Within LDA, tetragonal (P42/nmc) ZrO2 co-doped with 6.25 at.% Ge and 6.25 at.% Ce (cation basis) (zero external stress, random alloy modelled by one Zr28Ge2Ce2O64 SQS) (remark: not checked against measurements) is found to have a shortest edge of the pseudocubic cell of 5.055 Å, a middle edge of the pseudocubic cell of 5.077 Å and a longest edge of the pseudocubic cell of 5.078 Å.

A Ge_P center in Al3GaP4 (P-43m, cubic) (alloy with an ordered atomic arrangement) was studied in r2SCAN, where its distance from the Ge atom to its nearest neighbour, Ga (charge 0) equals 2.39 Å and its displacement of the Ge atom from the lattice site (charge 0) equals 0.09 Å.

The reaction 1/2 O2(g) → O(surface) on O adsorbed at 1.6 per nm² on Ge(100)-(2×1) with one H terminating each dimer atom (cell area 1.28 nm²) was studied in HSE06//r2SCAN+rVV10 (remark: r2SCAN+rVV10 missed its lab check on metals; a rebuilt layer, which a real surface needn't reach), where its mean reaction energy (from zero up to this coverage) equals -2.49 eV and its mean reaction energy (from 0.8 per nm² up to this coverage) equals -2.55 eV.

Within r2SCAN with HSE06 band edges, a Mn_Ge center in rutile GeO2 (remark: this method missed its lab check on levels) is found to have a zero phonon line (hole capture at charge -1) of 3.20 eV, a relaxation energy (hole capture at charge -1) of 0.96 eV, a mean phonon energy (hole capture at charge -1) of 88 meV, a lower bound on the Huang Rhys factor (hole capture at charge -1) of 10.9, a classical barrier to nonradiative capture (hole capture at charge -1) of 1.32 eV and an emission width at 300 K (hole capture at charge -1) of 0.71 eV.